{"formula": "clean α-Al2O3(0001) surface", "case": "reaction Al* + CH3SH(g) → Al(SCH3)* + H* (on O) at a top Al atom (originally bonded to 3 O), in-plane supercell area: 1.37 nm2", "xc": "ωB97M-V//r2SCAN+rVV10", "remark": "not checked against measurements", "reaction energy ΔE for taking up the ligand [eV]": -1.52}
{"formula": "fluorinated monoclinic ZrO2(-111) surface at a F coverage of 18.0 nm⁻²", "case": "reaction Zr(C2H5)3* + F* + C2H6(g) → Zr(C2H5)4* + HF(g) at a top Zr atom (originally bonded to already come out onto the surface, 6.4 Å from its site, and has 6 F), rebuilt surface structure, A_cell = 1.33 nm²", "xc": "HSE06-D3(BJ)//r2SCAN+rVV10", "remark": "not checked against measurements; includes a rearrangement of the surface; the surface has many rebuilt forms, and lower ones may exist; the surface is metastable, as it has a lower form", "reaction energy ΔE for taking up the ligand [eV]": 2.62}
{"formula": "HfF4(100) with one added HfF4 unit", "case": "reaction HfBr* + F* + HBr(g) → HfBr2* + HF(g) at the added Hf atom (originally bonded to 6 F), 1.52 nm² cell", "xc": "rev-vdW-DF2//r2SCAN+rVV10", "remark": "not checked against measurements", "reaction energy ΔE for taking up the ligand [eV]": 0.25}
{"formula": "β-Si3N4(0001) with 6.0 F and 6.0 NH per nm²", "case": "reaction Si* + F* + H2(g) → SiH* + HF(g) at a top Si atom (originally bonded to 3 N and 1 F), 1.50 nm² cell", "xc": "RPBE//r2SCAN+rVV10", "remark": "not checked against measurements", "reaction energy ΔE for taking up the ligand [eV]": 1.26}
{"formula": "(100)-oriented β-ZrF4 surface", "case": "reaction Zr* + F* + NH3(g) → Zr(NH2)* + HF(g) at a top Zr atom (originally bonded to 6 F), in-plane supercell area: 1.54 nm2", "xc": "RPBE//r2SCAN+rVV10", "remark": "not checked against measurements", "reaction energy ΔE for taking up the ligand [eV]": 0.99}
{"formula": "non-crystalline HfO2 with 6.7 F atoms per square nanometre", "case": "reaction HfCl3* + F* + HCl(g) → HfCl4* + HF(g) at a top Hf atom (originally bonded to 5 F and 1 O), in-plane supercell area: 1.19 nm2", "xc": "rev-vdW-DF2//r2SCAN+rVV10", "remark": "not checked against measurements; a state may be metastable; one patch of a glass that a learned potential made; the surface is metastable, as it has a lower form", "reaction energy ΔE for taking up the ligand [eV]": 0.21}
{"formula": "(10-14) facet of NiCl2", "case": "reaction Ni* + Cl* + H(Me2amd)(g) → Ni(Me2amd)* + HCl(g) (Me2amd = N,N'-dimethylacetamidinate) at a top Ni atom (originally bonded to 5 Cl), in-plane supercell area: 1.44 nm2", "xc": "RPBE//r2SCAN+rVV10", "remark": "not checked against measurements", "reaction energy ΔE for taking up the ligand [eV]": 0.66}
{"formula": "fluorinated (111)-oriented slab of bixbyite In2O3 with 3.4 × 10¹⁴ fluorine atoms per cm²", "case": "reaction In* + F* + Si(CH3)3(OCH3)(g) → In(OCH3)* + SiF(CH3)3(g) at a top In atom (originally bonded to 3 O and 3 F), in-plane supercell area: 1.78 nm2", "xc": "rev-vdW-DF2//r2SCAN+rVV10", "remark": "not checked against measurements", "reaction energy ΔE for taking up the ligand [eV]": -0.53}
{"formula": "clean (010)-oriented β-Ga2O3 slab", "case": "reaction Ga(CH3COO)* + CH3COOH(g) → Ga(CH3COO)2* + H* (on O) at a top Ga atom (originally bonded to 3 O), in-plane supercell area: 1.37 nm2", "xc": "ωB97M-V//r2SCAN+rVV10", "remark": "not checked against measurements; a state may be metastable; the surface is metastable, as it has a lower form", "reaction energy ΔE for taking up the ligand [eV]": -3.23}
{"formula": "HfF4(100)", "case": "reaction Hf(NH3)* + NH3(g) → Hf(NH3)2* at a top Hf atom (originally bonded to 6 F), 1.52 nm² cell", "xc": "RPBE//r2SCAN+rVV10", "remark": "not checked against measurements", "reaction energy ΔE for taking up the ligand [eV]": -0.35}
{"formula": "amorphous AlF3", "case": "reaction Al(acac)2* + F* + Hacac(g) → Al(acac)3* + HF(g) at a top Al atom (originally bonded to 5 F), in-plane supercell area: 1.39 nm2", "xc": "HSE06-D3(BJ)//r2SCAN+rVV10", "remark": "not checked against measurements; a state may be metastable; crowded by its periodic images; one site of one small amorphous model", "reaction energy ΔE for taking up the ligand [eV]": 0.65}
{"formula": "a-SiO2 with 1.4 free OH/nm²", "case": "reaction Si* + H(Me2amd)(g) → Si(Me2amd)* + H* (on O) (Me2amd = N,N'-dimethylacetamidinate) at a top Si atom (originally bonded to 4 O), in-plane supercell area: 1.45 nm2", "xc": "RPBE//r2SCAN+rVV10", "remark": "not checked against measurements; a state may be metastable; one patch of a glass that a learned potential made; the site is in a strained three-membered ring; the surface is metastable, as it has a lower form", "reaction energy ΔE for taking up the ligand [eV]": 0.17}
{"formula": "(111) facet of SrF2", "case": "reaction Sr(CH3)* + F* + CH4(g) → Sr(CH3)2* + HF(g) at a top Sr atom (originally bonded to 7 F), in-plane supercell area: 1.29 nm2", "xc": "RPBE//r2SCAN+rVV10", "remark": "not checked against measurements", "reaction energy ΔE for taking up the ligand [eV]": 3.25}
{"formula": "YF3(010)", "case": "reaction Y(acac)* + F* + Sn(acac)2(g) → Y(acac)2* + SnF(acac)(g) at a top Y atom (originally bonded to 8 F), 1.66 nm² cell", "xc": "RPBE//r2SCAN+rVV10", "remark": "not checked against measurements; a state may be metastable", "reaction energy ΔE for taking up the ligand [eV]": 0.65}
{"formula": "bare wurtzite ZnO(10-10)", "case": "reaction Zn(dmae)* + Hdmae(g) → Zn(dmae)2* + H* (on O) (dmae = 2-dimethylaminoethoxide) at a top Zn atom (originally bonded to 3 O), 1.34 nm² cell", "xc": "rev-vdW-DF2//r2SCAN+rVV10", "remark": "not checked against measurements; crowded by its periodic images", "reaction energy ΔE for taking up the ligand [eV]": -2.22}
{"formula": "clean Cr2O3(01-12) surface", "case": "reaction Cr(acac)* + Hacac(g) → Cr(acac)2* + H* (on O) at a top Cr atom (originally bonded to 5 O), in-plane supercell area: 1.32 nm2", "xc": "HSE06-D3(BJ)//r2SCAN+rVV10", "remark": "not checked against measurements; a state may be metastable; crowded by its periodic images", "reaction energy ΔE for taking up the ligand [eV]": -1.51}
{"formula": "bare anatase TiO2(101)", "case": "reaction Ti(acac)3* + Hacac(g) → Ti(acac)4* + H* (on O) at a top Ti atom (originally bonded to 5 O), in-plane supercell area: 1.55 nm2", "xc": "ωB97M-V//r2SCAN+rVV10", "remark": "not checked against measurements; a state may be metastable; crowded by its periodic images", "reaction energy ΔE for taking up the ligand [eV]": -1.05}
{"formula": "ScF3(100), fivefold site", "case": "reaction Sc(acac)* + F* + Hacac(g) → Sc(acac)2* + HF(g) at a top Sc atom (originally bonded to 5 F), in-plane supercell area: 1.62 nm2", "xc": "HSE06-D3(BJ)//r2SCAN+rVV10", "remark": "not checked against measurements; a state may be metastable; crowded by its periodic images", "reaction energy ΔE for taking up the ligand [eV]": 0.54}
{"formula": "(001) facet of CuCl2", "case": "reaction Cu* + CH3CN(g) → Cu(CH3CN)* at a top Cu atom (originally bonded to 4 Cl), in-plane supercell area: 1.67 nm2", "xc": "HSE06-D3(BJ)//r2SCAN+rVV10", "remark": "not checked against measurements; a lower magnetic state may exist; a state may be metastable; another spin state is close in energy; includes a change of distant moments", "reaction energy ΔE for taking up the ligand [eV]": 0.48}
{"formula": "fluorinated rutile SnO2(110), with 9.3 F per nm²", "case": "reaction Sn(CH3)* + F* + CH4(g) → Sn(CH3)2* + HF(g) at a top Sn atom (originally bonded to 5 O and 1 F), 1.29 nm² cell", "xc": "r2SCAN+rVV10", "remark": "not checked against measurements; a state may be metastable; sensitive to the slab's thickness", "reaction energy ΔE for taking up the ligand [eV]": 3.54}
{"formula": "amorphous GaF3", "case": "reaction Ga(acac)* + F* + Sn(acac)2(g) → Ga(acac)2* + SnF(acac)(g) at a top Ga atom (originally bonded to 5 F), 1.39 nm² cell", "xc": "r2SCAN+rVV10", "remark": "not checked against measurements; a state may be metastable; one site of one small amorphous model", "reaction energy ΔE for taking up the ligand [eV]": -0.54}
{"formula": "(10-14) facet of MgCl2", "case": "reaction Mg* + Cl* + CF3COOH(g) → Mg(CF3COO)* + HCl(g) at a top Mg atom (originally bonded to 5 Cl), in-plane supercell area: 1.56 nm2", "xc": "rev-vdW-DF2//r2SCAN+rVV10", "remark": "not checked against measurements", "reaction energy ΔE for taking up the ligand [eV]": -0.11}
{"formula": "(0001) facet of LaF3", "case": "reaction La* + F* + H2O(g) → La(OH)* + HF(g) at a top La atom (originally bonded to 9 F), in-plane supercell area: 1.33 nm2", "xc": "ωB97M-V//r2SCAN+rVV10", "remark": "not checked against measurements", "reaction energy ΔE for taking up the ligand [eV]": 0.56}